First-principles data

cubic TiC (Fm-3m, cubic), Pd_i defect
functional: PBEsol on r2SCAN geometries
remark: not checked against measurements; it pushes an atom of C off its site
solution energy of Pd relative to bulk Pd: 6.40 eV

additional titanium atom in the amorphous SiO2 matrix, charge state q = +3, electron chemical potential at midgap, average over the cells' most stable sites
functional: r2SCAN+rVV10 on r2SCAN geometries
remark: not checked against measurements; a learned potential made the glass
E_sol (ref. bulk Ti): 3.36 eV
formation energy with μ_Ti set to the energy of an isolated Ti atom: -1.52 eV

an extra Li atom in amorphous Ru50Ti50, relaxed from the largest voids, mean over sites
functional: r2SCAN
remark: not checked against measurements; a learned potential made the glass
E_sol (ref. bulk Li): 0.65 eV

additional titanium atom in the amorphous AlN matrix, charge state q = +1, electron chemical potential at midgap, average over the cells' most stable sites
functional: r2SCAN
remark: not checked against measurements; a learned potential made the glass; an electronic state is unsure
E_sol (ref. bulk Ti): 0.26 eV
formation energy with μ_Ti set to the energy of an isolated Ti atom: -4.38 eV

hexagonal TaN (P-62m, hexagonal), Pt_N defect
functional: PBEsol on r2SCAN geometries
remark: not checked against measurements; may not be converged with the cell's size
dissolution energy of Pt with bulk Pt and N2 as reference states: 7.80 eV

hexagonal TaB2 (P6/mmm, hexagonal), vanadium substitutional on Ta
functional: r2SCAN
remark: not checked against measurements; the ideal crystal is unstable in this method
solution energy of V relative to bulk V and bulk Ta: -0.32 eV

amorphous HfAl2O5 network, one Ne atom, guest in the most stable position of one cell, its centre 2.23 Å from the nearest atom of the empty glass, nearest guest–host pair Ne–O at 2.37 Å
functional: r2SCAN+rVV10
remark: not checked against measurements; a learned potential made the glass
solution energy (relative to the free gas, negative if bound): 0.65 eV
zero-point vibrational energy (ZPVE) correction to the solution energy: 0.04 eV

amorphous TiSi2O6 network, one CH4 molecule, guest in the most stable position of one cell, its centre 3.01 Å from the nearest atom of the empty glass, nearest guest–host pair H–O at 2.42 Å
functional: r2SCAN+rVV10
remark: not checked against measurements; a learned potential made the glass
solution energy (relative to the free gas, negative if bound): -0.31 eV
zero-point vibrational energy (ZPVE) correction to the solution energy: 0.05 eV

cubic Ni3Si (Pm-3m, cubic), Rh_Si defect
functional: r2SCAN
remark: not checked against measurements
solution energy of Rh relative to bulk Rh and bulk Si: 3.03 eV

orthorhombic MoN (Pnma, orthorhombic), Pt_Mo defect
functional: optB86b-vdW on r2SCAN geometries
remark: not checked against measurements; the perfect host can distort, which makes this less sure
solution energy of Pt relative to bulk Pt and bulk Mo: 3.90 eV

cubic TaC (Fm-3m, cubic), V_Ta–P complex, P neighboring 3 C, incl. Ta vacancy formation, μ_P from PH3 with H2 as product, μ_Ta from pure Ta
functional: RPBE on rescaled r2SCAN geometries
remark: not checked against measurements
solution energy without ZPE correction: 4.54 eV
solution energy including r2SCAN zero-point energy: 4.37 eV

tetragonal NbAl3 (I4/mmm, tetragonal), In_Nb defect
functional: PBEsol on r2SCAN geometries
remark: not checked against measurements
solution energy of In relative to bulk In and bulk Nb: 3.93 eV